Calculated properties

optB88-vdW gives C14H8S2 [P2_1/c, #14] (at p = 2 GPa) an electron effective mass of 1.84 electron masses.
PBEsol gives CaO8Rb2Se2 [R-3m, #166] ((0001) in-plane biaxial strain of -1.5%) an electron effective mass of 0.50 electron masses.
AM05 gives Hg3Mg2S6Zn [P3m1, #156] (at p = 0.5 GPa) an electron effective mass of 0.11 electron masses.
LDA predicts that BGaN2 [P-6m2, #187] (remark: doubtful: it relaxed to a cell whose proportions differ from the given one's by over 8%) has an electron effective mass of 0.48 electron masses.
r2SCAN+D3(BJ) gives C8H8I4 [P2_1/c, #14] an electron effective mass of 1.72 electron masses.
HSE06+D3 gives Pt2S3Se3Sn [P3m1, #156] an electron effective mass of 0.47 electron masses.
r2SCAN+D3(BJ) predicts that C4H6N4O3Se2 [P-1, #2] has an electron effective mass of 2.72 electron masses.
PBEsol predicts that Ge3H3O6Sc [R3m, #160] (at p = 6 GPa) has an electron effective mass of 0.65 electron masses.
LDA gives Cs4CdAs2 [R-3m] an electron effective mass of 0.26 electron masses.
r2SCAN gives GaSiO3 [P-31m] (+1.5% shear strain between [1-100] and [0001]) an electron effective mass of 0.41 electron masses.
LDA predicts that tetragonal BaO3Ti has an electron effective mass of 0.56 electron masses. In the lab, it shows an electron mass of 6.5 m_e (n-type).
r2SCAN gives CsNaO4Os [I-4, #82] (under uniaxial strain of -1% in the [001] direction) an electron effective mass of 4.34 electron masses.
HSE06+D3 predicts that rhombohedral MoS2 (sheared by +4.5% between the [1-100] and [0001] axes) (remark: doubtful) has an electron effective mass of 0.60 electron masses. In the lab, MoS2 (P63/mmc) shows an electron mass of 0.85 m_e (approximate, electron-doped surface layer, density of order 1e13 cm-2, ARPES).
r2SCAN predicts that Sn2SrTe3 [P-3m1, #164] has an electron effective mass of 0.19 electron masses.
TPSS predicts that LiO2Sb [P4/nmm, #129] has an electron effective mass of 0.27 electron masses.
r2SCAN+rVV10 predicts that LaYO2Te [I4mm] (-0.8% biaxial strain in the (001) plane) has an electron effective mass of 4.40 electron masses.
GLLB-SC gives ClGeH3 [Cmc2_1, #36] an electron effective mass of 0.67 electron masses.
GLLB-SC predicts that C5H4Br2OS2 [C2/c, #15] has an electron effective mass of 2.45 electron masses.
r2SCAN predicts that C10H10FeN4O10 [P-1, #2] (at p = 1.5 GPa) has an electron effective mass of 3.31 electron masses.
LDA gives C4OS5 [Pc, #7] (at p = 2 GPa) an electron effective mass of 1.31 electron masses.
LDA predicts that Nb3TeBr7 [P3m1] (on the lattice of Nb3TeI7) has an electron effective mass of 2.12 electron masses.
PBEsol gives ordered AlAs0.8Sb0.2 [I-4, #82] (remark: doubtful) an electron effective mass of 0.31 electron masses.
r2SCAN predicts that GeLi2S2Se2Zn [Fmm2, #42] (remark: doubtful) has an electron effective mass of 0.37 electron masses.
TASK predicts that GaAl7P2As6 [Pm] (+1% biaxial strain in the (100) plane) has an electron effective mass of 0.37 electron masses.
LDA gives m-HfO2 ((001) in-plane biaxial strain of -0.75%) an electron effective mass of 1.22 electron masses.
HSE06+D3 gives F3GeH [P6_3, #173] (at p = 8 GPa) (remark: doubtful: two programs disagree under rVV10) an electron effective mass of 2.82 electron masses.
GLLB-SC gives ordered Ge0.5Si0.5O2 [Fdd2, #43] (under uniaxial strain of +3% in the [001] direction) an electron effective mass of 0.55 electron masses.
LAK predicts that BiO5RbSr2 [Immm, #71] has an electron effective mass of 0.57 electron masses.
TASK gives CaCl4Sn [C2/m, #12] (keeping the CaSnBr4 lattice) (remark: doubtful) an electron effective mass of 1.27 electron masses.
HSE06 predicts that CaCu2S2 [P-3m1] has an electron effective mass of 0.22 electron masses.
MN12-L predicts that CsCdCoH6 [P312] has an electron effective mass of 0.68 electron masses.
LDA gives TiSiO4 [Pmmm] (remark: doubtful) an electron effective mass of 1.06 electron masses.